Calculated properties

Within vdW-DF-C09, hexagonal CsBa2AsCl2 in No. 187 is found to have a volume of 35.7 Å³ per atom.